tetragonal WMgSr₂O₆ by DFT-r2SCAN => binding energy of a hydrogen-like donor 107.4 meV, orbital radius of a hydrogen-like donor 3.4 Å, static permittivity that screens a point charge 20.7
wurtzite-kesterite ZnAg₂SiS₄ by DFT-r2SCAN => binding energy of a hydrogen-like donor 45.9 meV, orbital radius of a hydrogen-like donor 18.4 Å, static permittivity that screens a point charge 8.5